Calculated properties

4H-silicon carbide, interstitial nitrogen, 4H polytype, charge 0, Cs symmetry, local vibrational mode: the highest of 4, mainly a stretch of C-N; HSE06 at r2SCAN's lattice; harmonic vibrational frequency: 1366 cm^-1
gaseous CrF2⁺, quartet, cation of: chromium difluoride; ωB97X-D3(BJ); harm. freq. (mode 1/3, ascending): 174 cm^-1; harm. freq. (mode 2/3, ascending): 815 cm^-1; harm. freq. (mode 3/3, ascending): 896 cm^-1
α-quartz silica, nitrogen–boron complex (N(O)–B(Si)), charge +1, C1 symmetry, local vibrational mode: the highest of 3; HSE06 at r2SCAN's lattice (remark: its lab check passed, but had no case like this); harmonic vibrational frequency: 1535 cm^-1
hydroxylated monoclinic HfO2(-111) with terminal OH, bridging OH and H2O densities of 2.3, 2.3 and 2.3 nm⁻² respectively, band of the torsion of OH2 bonded to Hf (3 modes per cell), 1.3 nm² per periodic cell; rev-vdW-DF2 (remark: such values missed their lab check in r2SCAN+rVV10); mean harmonic wavenumber weighted by IR intensity: 518 cm^-1